{"compound": "bare Si(100) slab with p(2×2) dimer buckling", "system": "surface Si atom (bonded to 3 Si, and to Si of the adsorbate; 0.2 Å below the adsorbate-free surface's top heavy atom) beside reacted SiMe3F (split into C3H9Si (on Si) and F (on Si)), surface coverage 0.85 nm⁻²", "method": "r2SCAN+rVV10", "remark": "other products may be lower", "min. Si-Si bond distance [Å]": 2.36, "longest Si–Si bond length [Å]": 2.41, "length of the Si–Si bond to the adsorbate [Å]": 2.35}